Relaxed structures from a DFT study of Ar at the Σ3 (110) twist grain boundary in bcc Mo

They can include metastable forms and reference structures, such as a clean host or a free molecule. Learned potentials proposed many of the starting structures, and made any amorphous part.

A slab (ArMo155), relaxed in r2SCAN with the first 24 atoms held:
156
Lattice="7.7178 5.4573 0 -7.7178 5.4573 0 0 0 39.62" pbc="T T F"
Mo 1.286 2.173 17.513
Mo -3.873 4.019 17.513
Mo 3.845 4.019 17.513
Mo -6.432 4.901 17.513
Mo 1.286 4.902 17.513
Mo -3.873 6.747 17.513
Mo 3.845 6.748 17.513
Mo 1.286 7.63 17.513
Mo -1.294 3.096 17.575
Mo -1.294 5.824 17.575
Mo 6.424 5.825 17.575
Mo -1.294 8.553 17.575
Mo 2.565 3.096 19.814
Mo -5.153 5.824 19.814
Mo 2.565 5.825 19.814
Mo 2.565 8.553 19.814
Mo -0.017 2.171 19.882
Mo -2.57 4.021 19.882
Mo 5.148 4.021 19.882
Mo -0.017 4.9 19.882
Mo -2.57 6.75 19.882
Mo 5.148 6.75 19.882
Mo -0.017 7.628 19.882
Mo -0.017 10.357 19.882
Ar -5.258 5.791 2.615
Mo -0.01 1.278 6.502
Mo -2.58 2.185 6.5
Mo 2.565 3.097 6.503
Mo -0.008 4.007 6.5
Mo -2.578 4.913 6.502
Mo 5.138 4.913 6.5
Mo -5.153 5.824 6.498
Mo 2.565 5.824 6.501
Mo -0.008 6.735 6.5
Mo -2.579 7.642 6.5
Mo 2.565 8.551 6.503
Mo -0.009 9.463 6.501
Mo 1.278 2.186 8.62
Mo -1.294 3.096 8.622
Mo -3.867 4.005 8.62
Mo 3.851 4.005 8.619
Mo -6.439 4.915 8.619
Mo 1.278 4.915 8.62
Mo -1.294 5.824 8.621
Mo 6.424 5.824 8.621
Mo -3.867 6.734 8.618
Mo 3.851 6.734 8.62
Mo 1.278 7.643 8.619
Mo -1.294 8.553 8.62
Mo -0.009 1.276 10.858
Mo -2.579 2.186 10.858
Mo 2.565 3.095 10.859
Mo -0.009 4.005 10.858
Mo -2.579 4.915 10.858
Mo 5.139 4.915 10.859
Mo -5.153 5.824 10.859
Mo 2.565 5.824 10.859
Mo -0.009 6.734 10.858
Mo -2.579 7.644 10.858
Mo 2.565 8.553 10.859
Mo -0.009 9.462 10.858
Mo 1.277 2.183 13.091
Mo -1.294 3.096 13.097
Mo -3.865 4.008 13.091
Mo 3.853 4.008 13.091
Mo -6.441 4.912 13.091
Mo 1.277 4.912 13.091
Mo -1.294 5.825 13.097
Mo 6.424 5.824 13.097
Mo -3.865 6.737 13.091
Mo 3.853 6.737 13.091
Mo 1.277 7.641 13.091
Mo -1.294 8.553 13.097
Mo -0.009 1.279 15.316
Mo -2.578 2.184 15.316
Mo 2.565 3.096 15.305
Mo -0.009 4.008 15.316
Mo -2.578 4.913 15.316
Mo 5.14 4.913 15.316
Mo -5.153 5.824 15.305
Mo 2.565 5.824 15.305
Mo -0.009 6.737 15.316
Mo -2.579 7.641 15.316
Mo 2.565 8.553 15.305
Mo -0.009 9.465 15.316
Mo 1.282 1.279 22.078
Mo -1.294 3.096 22.093
Mo 1.28 4.006 22.076
Mo -3.869 4.912 22.08
Mo 3.85 4.914 22.08
Mo -1.293 5.826 22.087
Mo 6.424 5.825 22.087
Mo 1.281 6.736 22.081
Mo -3.868 7.641 22.077
Mo 3.849 7.641 22.078
Mo -1.294 8.553 22.09
Mo 1.281 9.465 22.076
Mo -0.007 2.182 24.306
Mo 2.566 3.097 24.301
Mo -2.58 4.011 24.301
Mo 5.137 4.011 24.305
Mo -0.006 4.913 24.309
Mo -5.153 5.823 24.299
Mo 2.564 5.822 24.295
Mo -2.583 6.737 24.307
Mo 5.135 6.737 24.308
Mo -0.004 7.643 24.305
Mo 2.566 8.552 24.302
Mo -0.006 10.37 24.306
Mo 1.279 1.274 26.534
Mo -1.297 3.094 26.537
Mo 1.28 4.004 26.531
Mo -3.87 4.913 26.538
Mo 3.852 4.92 26.538
Mo -1.293 5.825 26.532
Mo 6.426 5.823 26.542
Mo 1.283 6.736 26.537
Mo -3.868 7.644 26.53
Mo 3.85 7.644 26.522
Mo -1.292 8.556 26.534
Mo 1.278 9.464 26.542
Mo -0.006 2.185 28.763
Mo 2.562 3.091 28.759
Mo -2.584 4.001 28.757
Mo 5.14 4.001 28.758
Mo -0.008 4.915 28.753
Mo -5.155 5.83 28.757
Mo 2.569 5.83 28.756
Mo -2.577 6.74 28.761
Mo 5.146 6.732 28.774
Mo -0.011 7.644 28.763
Mo 2.556 8.556 28.772
Mo -0.008 10.372 28.779
Mo 1.264 1.256 31.02
Mo -1.278 3.106 31.008
Mo 1.284 4.007 30.985
Mo -3.866 4.927 30.994
Mo 3.85 4.903 30.994
Mo -1.299 5.824 30.985
Mo 6.421 5.822 31.015
Mo 1.262 6.724 31.008
Mo -3.867 7.644 30.975
Mo 3.851 7.644 31.027
Mo -1.28 8.574 31.019
Mo 1.281 9.466 31.017
Mo -0.022 2.225 33.078
Mo 2.576 3.121 33.131
Mo -2.55 4.05 33.112
Mo 5.064 3.978 33.087
Mo -0.008 4.914 33.142
Mo 2.534 5.782 33.112
Mo -5.08 5.854 33.087
Mo -2.592 6.711 33.13
Mo 5.106 6.753 33.083
Mo 0.007 7.604 33.078
Mo 2.595 8.535 33.084

A slab (Mo156), relaxed in r2SCAN with the first 24 atoms held:
156
Lattice="7.7178 5.4573 0 -7.7178 5.4573 0 0 0 39.62" pbc="T T F"
Mo 1.286 2.173 17.513
Mo -3.873 4.019 17.513
Mo 3.845 4.019 17.513
Mo -6.432 4.901 17.513
Mo 1.286 4.902 17.513
Mo -3.873 6.747 17.513
Mo 3.845 6.748 17.513
Mo 1.286 7.63 17.513
Mo -1.294 3.096 17.575
Mo -1.294 5.824 17.575
Mo 6.424 5.825 17.575
Mo -1.294 8.553 17.575
Mo 2.565 3.096 19.814
Mo -5.153 5.824 19.814
Mo 2.565 5.825 19.814
Mo 2.565 8.553 19.814
Mo -0.017 2.171 19.882
Mo -2.57 4.021 19.882
Mo 5.148 4.021 19.882
Mo -0.017 4.9 19.882
Mo -2.57 6.75 19.882
Mo 5.148 6.75 19.882
Mo -0.017 7.628 19.882
Mo -0.017 10.357 19.882
Mo -6.448 4.903 4.686
Mo -0.008 1.258 6.387
Mo 2.549 8.557 6.388
Mo -2.588 2.177 6.474
Mo 2.534 3.112 6.492
Mo -0.011 3.978 6.48
Mo -2.575 4.878 6.486
Mo 5.116 4.933 6.486
Mo -5.157 5.817 6.471
Mo 2.553 5.836 6.48
Mo 0.007 6.701 6.492
Mo -0.021 9.453 6.474
Mo -2.588 7.634 6.556
Mo 1.281 2.184 8.619
Mo -1.294 3.075 8.618
Mo -3.862 4.002 8.618
Mo 3.833 4.018 8.617
Mo 1.272 4.908 8.625
Mo -1.288 5.797 8.618
Mo 6.405 5.814 8.62
Mo 3.839 6.74 8.616
Mo 1.262 7.631 8.62
Mo -6.446 4.908 8.653
Mo -3.852 6.739 8.652
Mo -1.321 8.535 8.655
Mo -2.584 7.637 10.839
Mo -0.015 1.271 10.858
Mo -2.585 2.18 10.86
Mo 2.556 3.095 10.865
Mo -0.013 3.996 10.86
Mo -2.578 4.901 10.862
Mo 5.127 4.918 10.861
Mo -5.154 5.821 10.868
Mo 2.558 5.822 10.861
Mo -0.012 6.722 10.863
Mo 2.56 8.547 10.859
Mo -0.02 9.454 10.868
Mo 1.271 2.179 13.09
Mo -1.298 3.091 13.097
Mo -3.87 4.003 13.089
Mo 3.853 3.998 13.087
Mo -6.444 4.908 13.088
Mo 1.273 4.908 13.092
Mo -1.301 5.826 13.094
Mo 6.421 5.821 13.096
Mo -3.873 6.731 13.094
Mo 3.849 6.734 13.091
Mo 1.275 7.636 13.09
Mo -1.292 8.553 13.101
Mo -0.011 1.275 15.315
Mo -2.58 2.182 15.315
Mo 2.562 3.096 15.308
Mo -0.012 4.006 15.314
Mo -2.579 4.909 15.318
Mo 5.135 4.911 15.318
Mo -5.154 5.822 15.302
Mo 2.564 5.822 15.303
Mo -0.01 6.732 15.319
Mo -2.581 7.639 15.319
Mo 2.563 8.552 15.304
Mo -0.012 9.461 15.313
Mo 1.282 1.279 22.078
Mo -1.293 3.096 22.093
Mo 1.281 4.007 22.076
Mo -3.868 4.913 22.079
Mo 3.851 4.914 22.08
Mo -1.292 5.827 22.087
Mo 6.425 5.826 22.087
Mo 1.282 6.737 22.081
Mo -3.867 7.642 22.077
Mo 3.85 7.642 22.078
Mo -1.293 8.553 22.09
Mo 1.281 9.465 22.076
Mo -0.006 2.183 24.306
Mo 2.567 3.097 24.301
Mo -2.579 4.011 24.301
Mo 5.138 4.011 24.305
Mo -0.005 4.913 24.308
Mo -5.152 5.823 24.299
Mo 2.565 5.823 24.295
Mo -2.581 6.737 24.307
Mo 5.136 6.738 24.308
Mo -0.003 7.643 24.306
Mo 2.568 8.553 24.302
Mo -0.004 10.371 24.305
Mo 1.281 1.274 26.534
Mo -1.295 3.095 26.537
Mo 1.282 4.005 26.531
Mo -3.868 4.914 26.538
Mo 3.854 4.92 26.538
Mo -1.291 5.826 26.532
Mo 6.428 5.824 26.542
Mo 1.285 6.737 26.537
Mo -3.866 7.645 26.53
Mo 3.852 7.645 26.522
Mo -1.29 8.557 26.534
Mo 1.28 9.465 26.542
Mo -0.003 2.186 28.763
Mo 2.565 3.092 28.76
Mo -2.582 4.002 28.757
Mo 5.142 4.002 28.759
Mo -0.005 4.916 28.753
Mo -5.152 5.831 28.757
Mo 2.572 5.83 28.756
Mo -2.574 6.741 28.761
Mo 5.149 6.733 28.774
Mo -0.008 7.645 28.763
Mo 2.559 8.557 28.772
Mo -0.006 10.373 28.779
Mo 1.268 1.257 31.02
Mo -1.274 3.107 31.008
Mo 1.287 4.008 30.985
Mo -3.862 4.928 30.995
Mo 3.853 4.904 30.995
Mo -1.296 5.825 30.985
Mo 6.425 5.823 31.015
Mo 1.266 6.725 31.008
Mo -3.863 7.645 30.975
Mo 3.854 7.645 31.027
Mo -1.277 8.575 31.019
Mo 1.284 9.467 31.017
Mo -0.019 2.226 33.078
Mo 2.579 3.122 33.131
Mo 5.068 3.979 33.087
Mo -2.546 4.051 33.112
Mo -0.005 4.915 33.143
Mo 2.538 5.782 33.112
Mo -5.077 5.855 33.087
Mo -2.589 6.712 33.13
Mo 5.109 6.754 33.083
Mo 0.01 7.606 33.078
Mo 2.599 8.536 33.084

A slab (ArMo155), relaxed in r2SCAN with the first 24 atoms held:
156
Lattice="7.7178 5.4573 0 -7.7178 5.4573 0 0 0 39.62" pbc="T T F"
Mo 1.286 2.173 17.513
Mo -3.873 4.019 17.513
Mo 3.845 4.019 17.513
Mo -6.432 4.901 17.513
Mo 1.286 4.902 17.513
Mo -3.873 6.747 17.513
Mo 3.845 6.748 17.513
Mo 1.286 7.63 17.513
Mo -1.294 3.096 17.575
Mo -1.294 5.824 17.575
Mo 6.424 5.825 17.575
Mo -1.294 8.553 17.575
Mo 2.565 3.096 19.814
Mo -5.153 5.824 19.814
Mo 2.565 5.825 19.814
Mo 2.565 8.553 19.814
Mo -0.017 2.171 19.882
Mo -2.57 4.021 19.882
Mo 5.148 4.021 19.882
Mo -0.017 4.9 19.882
Mo -2.57 6.75 19.882
Mo 5.148 6.75 19.882
Mo -0.017 7.628 19.882
Mo -0.017 10.357 19.882
Mo -0.008 1.278 6.501
Mo -2.579 2.185 6.501
Mo 2.565 3.096 6.501
Mo -0.008 4.007 6.501
Mo -2.579 4.913 6.501
Mo 5.138 4.913 6.501
Mo -5.152 5.825 6.501
Mo 2.565 5.824 6.501
Mo -0.008 6.736 6.501
Mo -2.579 7.642 6.501
Mo 2.565 8.553 6.501
Mo -0.008 9.464 6.501
Mo 1.279 2.186 8.619
Mo -1.294 3.096 8.621
Mo -3.866 4.005 8.619
Mo 3.852 4.005 8.619
Mo -6.439 4.915 8.619
Mo 1.279 4.915 8.619
Mo -1.294 5.824 8.621
Mo 6.424 5.824 8.621
Mo -3.866 6.734 8.619
Mo 3.852 6.734 8.619
Mo 1.279 7.644 8.619
Mo -1.294 8.553 8.621
Mo -0.008 1.276 10.858
Mo -2.579 2.187 10.858
Mo 2.565 3.096 10.859
Mo -0.008 4.005 10.858
Mo -2.579 4.915 10.858
Mo 5.139 4.915 10.858
Mo -5.152 5.825 10.859
Mo 2.565 5.824 10.859
Mo -0.008 6.734 10.858
Mo -2.579 7.644 10.858
Mo 2.565 8.553 10.859
Mo -0.008 9.462 10.858
Mo 1.277 2.183 13.091
Mo -1.294 3.096 13.097
Mo -3.865 4.008 13.091
Mo 3.853 4.008 13.091
Mo -6.44 4.912 13.091
Mo 1.277 4.912 13.091
Mo -1.293 5.825 13.097
Mo 6.424 5.824 13.097
Mo -3.865 6.737 13.091
Mo 3.853 6.737 13.091
Mo 1.277 7.641 13.091
Mo -1.294 8.553 13.097
Mo -0.009 1.279 15.316
Mo -2.578 2.184 15.316
Mo 2.565 3.096 15.305
Mo -0.009 4.008 15.316
Mo -2.578 4.913 15.316
Mo 5.14 4.913 15.316
Mo -5.153 5.824 15.305
Mo 2.566 5.824 15.305
Mo -0.009 6.737 15.316
Mo -2.578 7.641 15.316
Mo 2.565 8.553 15.305
Mo -0.009 9.465 15.316
Mo 1.282 1.279 22.078
Mo -1.293 3.096 22.093
Mo 1.28 4.006 22.076
Mo -3.869 4.912 22.08
Mo 3.85 4.914 22.08
Mo -1.293 5.826 22.087
Mo 6.425 5.825 22.087
Mo 1.282 6.736 22.081
Mo -3.868 7.641 22.078
Mo 3.85 7.641 22.078
Mo -1.293 8.553 22.09
Mo 1.281 9.465 22.076
Mo -0.007 2.182 24.306
Mo 2.566 3.097 24.301
Mo -2.58 4.011 24.301
Mo 5.137 4.011 24.305
Mo -0.006 4.913 24.309
Mo -5.153 5.823 24.299
Mo 2.564 5.822 24.295
Mo -2.582 6.737 24.307
Mo 5.135 6.737 24.308
Mo -0.004 7.643 24.306
Mo 2.567 8.552 24.302
Mo -0.005 10.37 24.306
Mo 1.279 1.274 26.534
Mo -1.297 3.094 26.537
Mo 1.28 4.004 26.531
Mo -3.87 4.913 26.538
Mo 3.852 4.92 26.538
Mo -1.293 5.825 26.532
Mo 6.426 5.823 26.542
Mo 1.284 6.736 26.536
Mo -3.867 7.644 26.53
Mo 3.85 7.644 26.522
Mo -1.292 8.556 26.534
Mo 1.278 9.464 26.542
Mo -0.005 2.185 28.763
Mo 2.563 3.091 28.76
Mo -2.584 4.001 28.757
Mo 5.14 4.001 28.759
Mo -0.007 4.915 28.753
Mo -5.154 5.83 28.757
Mo 2.57 5.83 28.756
Mo -2.577 6.74 28.761
Mo 5.147 6.732 28.774
Mo -0.01 7.644 28.763
Mo 2.556 8.556 28.771
Mo -0.008 10.372 28.779
Mo 1.265 1.256 31.02
Mo -1.277 3.107 31.007
Mo 1.285 4.007 30.985
Mo -3.865 4.927 30.994
Mo 3.851 4.902 30.996
Mo -1.299 5.823 30.984
Mo 6.422 5.822 31.015
Mo 1.263 6.724 31.009
Mo -3.866 7.644 30.975
Mo 3.852 7.644 31.028
Mo -1.28 8.574 31.02
Mo 1.282 9.466 31.017
Mo -0.021 2.228 33.078
Mo 2.578 3.122 33.132
Mo 5.065 3.973 33.09
Mo -2.55 4.051 33.113
Mo -0.007 4.913 33.143
Mo 2.534 5.781 33.113
Mo -5.081 5.853 33.087
Mo -2.593 6.707 33.129
Mo 5.106 6.758 33.08
Mo 0.008 7.603 33.076
Mo 2.595 8.536 33.084
Ar -1.131 9.932 36.55
